Computed values

compound, symmetry, system, theory, remark, result, experiment
strontium aluminum antimonide (SrAl₂Sb₂), "R3̄m, #166", p-type carriers, r²SCAN+SOC, "The undoped crystal's own electrons and holes change the coefficient by 10 μV/K or more up to 10¹⁸ per cm³ at 300 K, up to 10¹⁹ at 600 K and up to 10¹⁹ at 900 K, and the second set's often at heavier doping and lower temperature too. Those values, of which some even have their sign reversed, hang on the gap, and on giving electrons and holes the same relaxation time. r2SCAN usually makes a gap too narrow. HSE06 gives these bands a gap of 0.29 eV", maximum power factor divided by relaxation time at 300 K 1.9 ×10¹⁰ W/(m K² s); maximum power factor divided by relaxation time at 600 K 5.1 ×10¹⁰ W/(m K² s); maximum power factor divided by relaxation time at 900 K 9.9 ×10¹⁰ W/(m K² s), -
PbCuSO₆H₂, "P2₁/m, #11", -, r²SCAN+rVV10 and HSE06, -, electronic part of the relative permittivity (ε_el) 3.29; ε_0 − ε_∞ 9.96; refractive index n 1.81; birefringence 0.049; below-gap reflectance 0.084; electronic part of the polarisability (α_el) 12.6 Å³ per formula unit, "refractive index 1.83 (linarite, at 589 nm, birefringent, single value), size of the birefringence 0.05 (linarite)"